Computed values

Within PET-OMat-S+D3(BJ) (machine-learned potential), monoclinic MgMnSe2 [Cm] is found to have a shear modulus (Hill average) of 13.32 GPa, a Young's modulus (Hill average) of 36.76 GPa, a Poisson's ratio (Hill average) of 0.380, a longitudinal speed of sound in a polycrystal of 4.199 km/s, a transverse speed of sound in a polycrystal of 1.847 km/s and an elastic Debye temperature of 211.7 K.